binary-encounter-Bethe (BEB) theory on Hartree-Fock orbitals with an ωB97M-V threshold gives gaseous Hf(SiMe3)(OMe)3 (name: trimethoxo(trimethylsilyl)hafnium) (remark: not checked against measurements; Hartree-Fock's electronic state may differ from DFT's) a total EI cross section (50 eV) of 27.4 Å², a total EI cross section (70 eV) of 29.2 Å², a total EI cross section (100 eV) of 28.6 Å², a total EI cross section (200 eV) of 22.9 Å², a total EI cross section (500 eV) of 13.6 Å² and a total EI cross section (1000 eV) of 8.24 Å². ωB97X-D3(BJ) predicts that gaseous InCl(OH)2 (name: chlorodihydroxoindium) has an indium–chlorine distance of 2.312 Å, a distance between the central In atom and a coordinating O atom of 1.959 Å, a minimum Cl-In-O angle of 119 deg, a largest Cl–In–O bond angle of 120 deg and an angle O-In-O of 121 deg.